Simulation summary

Q: What does r²SCAN (CP2K, relaxed, cutoff ry: 1200, force limit: 0.02) give for Si hopping along O-Si⁴⁺-O in amorphous SiO2, model E (around 25: Si-O-Si 120° and 124°) at +1.5% strain?
A: The site energy difference (final site minus initial site) is 0.520 eV.

Task: estimate the HSE result for Sb hopping along Si⁰-Si³⁺-O at a Si(001)/SiO2 interface, model A (entry 5: Si-Si 2.33 Å, Si-O-Si 131°) (remark: the structure didn't stay intact).
Answer: site energy difference (final site minus initial site) 1.68 eV

Q: What does HSE give for B hopping along Si⁰-Si³⁺-O at a Si(110)/SiO2 interface, model E (entry 6: Si-Si 2.39 Å, Si-O-Si 125°) with charge +1?
A: The site energy difference (final site minus initial site) is -0.510 eV.

Task: estimate the HSE result for nitrogen diffusion via O-Si⁴⁺-O around site 78 in amorphous SiO2 model A (Si-O-Si bond angles of 137° and 132°).
Answer: site energy difference (final site minus initial site) -0.540 eV

Q: What does r²SCAN (VASP, relaxed, arrangements: 2, mesh: 1, repeats: 1x2x1) give for phosphorus diffusing across Si³⁺–O–Si⁴⁺ bridge 4 (∠Si–O–Si = 119°) in amorphous SiO2 containing an oxygen vacancy and carrying a net charge of +1?
A: The site energy difference (final site minus initial site) is 0.580 eV.

Task: estimate the HSE06 (VASP, on relaxed structures) result for hydrogen moving along the Si(0)–Si(II)–O route at the model A (001) Si–SiO2 interface (entry 20, 2.36 Å Si–Si bond, 139° Si–O–Si angle, total charge +1).
Answer: site energy difference (final site minus initial site) -0.170 eV

Task: estimate the HSE result for the As jump along Si(0)-Si(2+)-O in model A of the SiO2/Si(110) interface (entry 40, Si-Si bond length 2.33 Å, Si-O-Si bond angle 145°) at an applied strain of -1.2%.
Answer: site energy difference (final site minus initial site) -1.14 eV

Q: What does r²SCAN (VASP, on a learned potential's structure) give for an elementary sulfur diffusion step along Si(2+)-O-Si(3+) at the interface between (111) silicon and SiO2 (model A, across site 12, bridge angle 135°)?
A: The site energy difference (final site minus initial site) is 0.210 eV.

Q: What does HSE06 (CP2K, on relaxed structures, arrangements: 3) give for Pb hopping along Si³⁺-S(for O)-Si⁴⁺ at a rough Si(001)/SiO2 interface (across 24: Si-O-Si 152°)?
A: The site energy difference (final site minus initial site) is -1.83 eV.

Q: What does HSE06 (VASP, on relaxed structures, arrangements: 3) give for Ge migration along O–Si⁴⁺–O at the Si(001)/SiO2 interface (model A, site 16, Si–O–Si angles 140° and 162°)?
A: The site energy difference (final site minus initial site) is 1.11 eV.

Q: What does HSE06 (VASP, on a learned potential's structure, mesh: 2) give for Ga hopping along Si³⁺-O-Si⁴⁺ in amorphous SiO2 with an oxygen vacancy (across 1: Si-O-Si 115°)?
A: The site energy difference (final site minus initial site) is 0.870 eV.

Q: What does HSE06 (VASP, on relaxed structures, arrangements: 3) give for the Ge jump along Si(0)–C–O with C in place of Si(II) at the SiO2/Si(001) interface (model B, entry 12, d(Si–Si) = 2.34 Å, θ(Si–O–Si) = 138°, strain ε = +4.0%)?
A: The site energy difference (final site minus initial site) is -2.95 eV.

Q: What does HSE give for the interfacial Si hop via Si⁰-Si²⁺-NH (O → NH substitution) in Si(001)/SiO2 (model A, entry #21, 2.36 Å Si-Si bond, 139° Si-O-Si angle)?
A: The site energy difference (final site minus initial site) is -0.480 eV.

Task: estimate the HSE result for the sulfur jump along the Si(IV)-O-Al linkage (Al replacing Si(IV), site 3, Si-O-Si bond angle 123°) in model A of amorphous SiO2 strained by -2.1% with a net charge of -1.
Answer: site energy difference (final site minus initial site) 0.100 eV